First-principles data

| crystal | symmetry | theory | bulk modulus B [GPa] |
|---|---|---|---|
| Ir$_7$Co$_3$ | C2/m | r²SCAN | 304 |
| pyrochlore gadolinium hafnate | - | r²SCAN | 182 |
| Mo$_5$Ta$_2$ | R-3m | r²SCAN | 255 |
| SmCs$_2$F$_5$ | Pnma | r²SCAN | 36 |